Computed values

With r²SCAN+D3(BJ)-ATM+SOC, we obtain for monoclinic Cd2IrSr2 (#12) a D(E) averaged from about 0.2 eV below to about 0.2 eV above EF of 0.474 states/eV per atom.